First-principles data

a single Co adatom on the Cu_0.75Ti_0.25 top layer of Cu(111) was studied in r2SCAN+rVV10 (remark: not checked against measurements; the adatom is metastable, as it's lower once it enters or rearranges the surface; functionals disagree on its spin; the added element's arrangement is assumed), where its hopping diffusion barrier in the easiest direction equals 0.187 eV and its barrier for exchange with a surface atom equals 0.656 eV.
a single Ag adatom on Ni(111) with both in-plane lattice constants reduced by 1.5% was studied in RPBE (remark: not checked against measurements), where its hopping diffusion barrier in the easiest direction equals 0.038 eV.
a single manganese atom on the (100) face of rhodium was studied in r2SCAN+rVV10 (remark: this method missed its lab check on barriers), where its hopping diffusion barrier in the easiest direction equals 0.641 eV.
Within r2SCAN+rVV10, an isolated Na adatom on Cl-terminated Si(100)-(2×1) (one Cl per dimer atom) (remark: this method missed its lab check on barriers; may depend on the cell and k-mesh) is found to have a hopping diffusion barrier in the easiest direction of 0.632 eV.
a single sodium atom on the (111) face of aluminum was studied in DFT (PBEsol) (remark: the same calculation in r2SCAN+rVV10 missed its lab check on barriers), where its hopping diffusion barrier in the easiest direction equals 0.010 eV.
Within RPBE, a single indium atom on the (100) face of platinum (remark: the same calculation in r2SCAN+rVV10 missed its lab check on barriers) is found to have a hopping diffusion barrier in the easiest direction of 0.484 eV and a barrier for exchange with a surface atom of 0.553 eV.
a single phosphorus adatom on a bare GaN(10-10) surface was studied in rev-vdW-DF2 (remark: the same calculation in r2SCAN+rVV10 missed its lab check on barriers; the search for paths was incomplete), where its hopping diffusion barrier in the easiest direction equals 1.235 eV and its hopping diffusion barrier in the second easiest direction equals 2.080 eV.
Within DFT (PBEsol), a single silicon atom on the (211) face of molybdenum (remark: the same calculation in r2SCAN+rVV10 missed its lab check on barriers) is found to have a hopping diffusion barrier in the easiest direction of 0.574 eV, a hopping diffusion barrier in the second easiest direction of 1.982 eV and a barrier for exchange with a surface atom of 1.680 eV.
single-atom Ta on H-saturated diamond(111) (one H per top-layer C) was studied in rev-vdW-DF2 (remark: the same calculation in r2SCAN+rVV10 missed its lab check on barriers), where its hopping diffusion barrier in the easiest direction equals 0.027 eV.
Within r2SCAN+rVV10, an individual titanium atom on a bare (0001)-oriented alpha-Al2O3 substrate (remark: this method missed its lab check on barriers) is found to have a hopping diffusion barrier in the easiest direction of 0.995 eV.